diffusive transport of tungsten along the Σ3[1-10](112) symmetric tilt GB in molybdenum (bcc) / RPBE (remark: the same calculation in r2SCAN missed its lab check) / segregation energy from the Mo lattice interior, most stable bulk site as reference (negative = stable segregation): 0.00 eV